crystal; case; functional; remark; core-level Hf 4f7/2 binding energy (from the vacuum level of the adsorbate-free surface, calibrated to one measured line) [eV]
a-SiO2 functionalized with OH at 4.1 groups/nm²; "Hf atom (in C3H8HfN; bonded to N, and to 4 O of the surface) of the adsorbed product of the step O-H* + (O)2Hf(NEtMe)2* → (O)3Hf(NEtMe)* + HNEtMe (earlier: Hf(NEtMe)4 binds at O-H and loses NEtMe as HNEtMe, then the grafted group loses NEtMe as HNEtMe to another O-H), adsorbed at an areal density of 0.69/nm²"; PBEsol ΔSCF on r2SCAN+rVV10 geometries; "its lab check passed, but had no case like this; one small patch, and a learned potential made the glass; the surface is metastable, as it has a lower form; its calibration, in a metal, may not carry over; the product may have lower forms; less sure for a transition metal in a compound"; 22.10
hydroxylated monoclinic HfO2(-111), with 2.3 terminal OH and 2.3 bridging OH per nm²; "surface Hf atom (bonded to 6 O, and to S of the adsorbate; 1.8 Å below the adsorbate-free surface's top heavy atom) beside intact adsorbed H2S, coverage 0.76 per nm²"; r2SCAN ΔSCF on r2SCAN+rVV10 geometries; "its lab check passed, but had no case like this; its calibration, in a metal, may not carry over; less sure for a transition metal in a compound"; 21.44
amorphous Si3N4 slab terminated by NH2 (4.3 nm⁻²) and NH (4.3 nm⁻²); "Hf atom (in HfI3; bonded to 3 I, and to 3 N of the surface) of reacted HfI4 (split into HfI3 (on N) and I (on Si)), adsorbed at an areal density of 0.86/nm²"; HSE06 ΔSCF on r2SCAN+rVV10 geometries; "its lab check passed, but had no case like this; one small patch, and a learned potential made the glass; the surface is metastable, as it has a lower form; its calibration, in a metal, may not carry over; other products may be lower; less sure for a transition metal in a compound"; 20.34